{"compound": "CoAu₃AgCd₃", "space_group": "P4mm", "method": "PET-OMat-S (machine-learned potential)", "lowest q = 0 optical phonon frequency ν_opt (minus sign if imaginary) [1/cm]": 59.70}
{"compound": "LaZn₂AlAs", "space_group": "P4/nmm", "method": "PET-OMat-S (machine-learned potential)", "lowest q = 0 optical phonon frequency ν_opt (minus sign if imaginary) [1/cm]": 40.87}
{"compound": "ZrAgZnC2", "space_group": "I-4m2", "system": "at 6 GPa", "method": "MACE-MPA-0 (machine-learned potential)", "lowest q = 0 optical phonon frequency ν_opt (minus sign if imaginary) [1/cm]": 26.75}
{"compound": "ordered Ta₀.₅Nb₀.₅Mo", "space_group": "P2/m", "method": "PET-MAD-S 1.6 (machine-learned potential)", "lowest q = 0 optical phonon frequency ν_opt (minus sign if imaginary) [1/cm]": 123.1}